Calculations on t-phase ZrO₂ (space group P42/nmc) with 6.25 cation% Sc and 3.12 cation% Mo (stress-free, one quasi-random Zr29Sc2MoO64 cell) with HSE06 on r2SCAN+rVV10 geometries (remark: not checked against measurements) yield a calculated band gap (counting any defect levels) of 3.69 eV.
Calculations on the reaction O-Si(SiCl3)Cl2* + OH → O-Si(SiCl3)Cl(OH)* + Cl (ligand's substitution by a radical; following O-H* + Si2Cl6 → O-Si(SiCl3)Cl2* + HCl; the grafted Si is bonded to one O of the surface; SiCl3 = trichlorosilyl) on OH-terminated α-cristobalite SiO₂(101) with 4.9 OH nm⁻² as single silanols (1.63 nm² cell) with transition-state theory on r2SCAN+rVV10 (remark: not checked against measurements; a barrierless path may exist) yield a log10 of the rate of crossing the barrier in s⁻¹ (from the gas at 1 Torr, per free site, 200 °C) of 4.7, a log10 of the rate of crossing the barrier in s⁻¹ (from the gas at 1 Torr, per free site, 300 °C) of 4.4, a log10 of the rate of crossing the barrier in s⁻¹ (from the gas at 1 Torr, per free site, 400 °C) of 4.1, a log10 of the rate constant of crossing the barrier in s⁻¹ (from the adsorbed state, 100 °C) of 11.5, a log10 of the rate constant of crossing the barrier in s⁻¹ (from the adsorbed state, 200 °C) of 11.6 and a log10 of the rate constant of crossing the barrier in s⁻¹ (from the adsorbed state, 300 °C) of 11.6.
With RPBE on rescaled r2SCAN geometries, we obtain for a freestanding 0.46-nm-thick (010)-oriented thin film of RhSi in No. 62 (3 atomic layers, 300 K, current along [100]) (remark: not checked against measurements; functionals differ widely on its moments) a ballistic conductance per width of 2.90 G₀/nm, a ballistic conductance per cross-sectional area of 0.480 ×10¹⁵ S/m², a ratio to the bulk's ballistic conductance per area of 4.15, a ratio to the bulk's conductivity (at the same constant relaxation time) of 6.25 and a share of the ballistic conductance in the majority spin channel of 47 %.
Calculations on the reaction Ca* + 2 F* + 2 H(Me2amd)(g) → Ca vacancy + Ca(Me2amd)2(g) + 2 HF(g) (Me2amd = N,N'-dimethylacetamidinate) at a top Ca atom (originally bonded to 7 F) on CaF₂ (111) surface (1.52 nm² cell) with HSE06-D3(BJ)//r2SCAN+rVV10 (remark: r2SCAN+rVV10 missed its lab check on which materials etch) yield an overall reaction energy per atom removed of 6.97 eV.